Computed values

At the DFT-r2SCAN level, a (010) slab of La<sub>2</sub>PdIn<sub>2</sub> intermetallic (C2/m) (6.0 Å thick layer) shows a surface energy γ of 0.95 J/m².

According to DFT-HSE06, Ag<sub>2</sub>GeMgSe<sub>4</sub> (C2) has a hole effective mass m<sub>h</sub>* harmonically averaged over directions of 0.424 m_0 and a median optical transition energy of 5.667 eV.

According to DFT-HSE06, SrBe2P2 (I4/mmm) has a ΔH<sub>f</sub> of -0.81 eV atom⁻¹.

At the r2SCAN+SOC level, a neutral Al monovacancy (site 1 of 6) in Al<sub>6</sub>N<sub>4</sub>PSb (Cm) (periodic cell with 24 atoms) shows a DOS within ~0.4 eV of E<sub>F</sub> of 0.052 states/eV per atom.